Computed values

According to DFT (r2SCAN), MoBO₃ (R-3c, rhombohedral) has a formation enthalpy of -2.17 eV atom⁻¹.